{"formula": "m-HfO₂", "case": "S_O, charge +4, on the O site with 3 Hf at 2.04 to 2.14 Å", "xc": "r²SCAN", "remark": "such values missed their lab check, which had only other elements; metastable, as the same atoms form a lower defect; the frozen core may make Hf's shifts 10 to 20% too large", "initial-state Hf 4f core-level binding energy shift relative to the pristine crystal for an atom 2.2 Å from the defect center [eV]": 0.84, "initial-state Hf 4f core-level binding energy shift relative to the pristine crystal for an atom 2.6 Å from the defect center [eV]": 1.01, "initial-state Hf 4f core-level binding energy shift relative to the pristine crystal for an atom 2.7 Å from the defect center [eV]": 0.93, "initial-state Hf 4f core-level binding energy shift relative to the pristine crystal for an atom 3.1 Å from the defect center [eV]": 0.95, "initial-state Hf 4f core-level binding energy shift relative to the pristine crystal for an atom 3.8 Å from the defect center [eV]": 1.14}